Calculated properties

protonolysis reaction Ta(NH2)2F3(g) + NH3(g) → Ta(NH2)3F2(g) + HF(g)
functional: ωB97X-D3(BJ)
distance between the Ta and F atoms of the reacting bond in the first reactant: 1.89 angstrom
BO_Mayer(Ta–F) of the reacting bond in reactant 1: 1.00
atomic charge of Ta in the first reactant from Hirshfeld population analysis: 0.88 e
second reactant's reacting H–N bond length: 1.01 angstrom
MBO of the reacting H–N bond in reactant 2: 1.00